First-principles data

VTiO₄ in C222₁ / derived from the RPA on the spins' coupling (on r2SCAN+U's orbitals) (remark: too small to rank the orders) / lead of the best antiparallel order over parallel spins by the RPA -1 meV per magnetic atom
NdSb in Fm-3m / r2SCAN+rVV10 / bulk modulus 62 GPa
CrAlCa₂O₅ (411) surface in Ima2 / r2SCAN (remark: may be polar) / surface energy 1.75 J/m2
IrSc₃O in Cmcm / r2SCAN / calculated band gap 0.00 eV
SnNiTm in Pnma / r2SCAN+rVV10 / bulk modulus 107 GPa
YNaO₂ in C2/c / HSE06 / calculated band gap 5.99 eV
Al₂Ag₂SeS₃ in C2 / r2SCAN+rVV10 / formation energy -0.85 eV/atom
antiperovskite Sr3SbN in Pm-3m / AFQMC on cohesion (with the RPA's size correction) / cohesive energy by AFQMC 3.59 eV per atom / share of the cohesive energy that comes from correlation 46.9 %